Computed values

r²SCAN+U predicts that Mg9V10O24 [P-1, no. 2] has an elastic constant (C11) of 296 GPa, an elastic constant (C12) of 109 GPa, an elastic constant (C13) of 96.6 GPa, an elastic constant (C22) of 278 GPa, an elastic constant (C23) of 106 GPa and an elastic constant (C33) of 345 GPa.
r2SCAN predicts that CaY3Si8 [P-4m2, no. 115] has an elastic constant (C11) of 112 GPa, an elastic constant (C12) of 39.3 GPa, an elastic constant (C13) of 76.8 GPa, an elastic constant (C33) of 188 GPa, an elastic constant (C44) of 43.1 GPa and an elastic constant (C66) of 21.2 GPa.
r2SCAN predicts that CaCu2Zn4 [I4/mmm, no. 139] has an elastic constant (C11) of 143 GPa, an elastic constant (C12) of 75.2 GPa, an elastic constant (C13) of 42.2 GPa, an elastic constant (C33) of 190 GPa, an elastic constant (C44) of 38.1 GPa and an elastic constant (C66) of 42.3 GPa.
r2SCAN predicts that Cu3FeSe4 [P-43m, no. 215] has an elastic constant (C11) of 59.7 GPa, an elastic constant (C12) of 22.6 GPa and an elastic constant (C44) of 18.0 GPa.
r²SCAN+rVV10 predicts that CsGdMnSe3 [Cmcm, no. 63] has an elastic constant (C44) of 9.4 GPa, an elastic constant (C55) of 24.2 GPa and an elastic constant (C66) of 16.7 GPa.
r2SCAN predicts that AgZn3InS5 [P1, no. 1] has an elastic constant (C45) of 0.0 GPa, an elastic constant (C46) of 0.0 GPa and an elastic constant (C56) of 0.0 GPa.
r2SCAN predicts that barium dicarbide [C2/c, no. 15] has an elastic constant (C11) of 59.2 GPa, an elastic constant (C12) of 30.9 GPa, an elastic constant (C13) of 26.0 GPa, an elastic constant (C22) of 53.2 GPa, an elastic constant (C23) of 49.5 GPa and an elastic constant (C33) of 56.4 GPa.
r²SCAN+rVV10 predicts that CrPSe2S2 [C2/m, no. 12] has an elastic constant (C11) of 109 GPa, an elastic constant (C12) of 33.0 GPa, an elastic constant (C13) of 8.8 GPa, an elastic constant (C22) of 74.6 GPa, an elastic constant (C23) of 12.3 GPa and an elastic constant (C33) of 31.6 GPa.
r²SCAN+rVV10 predicts that Ba2ZnAs2 [Cmc21, no. 36] has an elastic constant (C44) of 18.6 GPa, an elastic constant (C55) of 26.3 GPa and an elastic constant (C66) of 32.7 GPa.
r2SCAN predicts that MoRh2B4 [Immm] has an elastic constant (C44) of 140 GPa, an elastic constant (C55) of 177 GPa and an elastic constant (C66) of 138 GPa.
r2SCAN predicts that Y3PtN [Cmcm, no. 63] has an elastic constant (C11) of 175 GPa, an elastic constant (C12) of 71.2 GPa, an elastic constant (C13) of 73.1 GPa, an elastic constant (C22) of 172 GPa, an elastic constant (C23) of 73.4 GPa and an elastic constant (C33) of 153 GPa.
r2SCAN gives CaScAlSiO6 [C2, no. 5] an elastic constant (C44) of 76.0 GPa, an elastic constant (C55) of 47.8 GPa, an elastic constant (C66) of 80.8 GPa, an elastic constant (C15) of 20.0 GPa, an elastic constant (C25) of 16.6 GPa and an elastic constant (C35) of 31.6 GPa.